First-principles data

## WMo2TiSe8 (P3m1, no. 156)
HSE06+D3(BJ) results
density of states within about 0.4 eV of the Fermi level: 0.084 states/eV per atom

## W2Ti3Hf2N7 (R3m, no. 160)
BEEF-vdW results
density of states within about 0.4 eV of the Fermi level: 0.454 states/eV per atom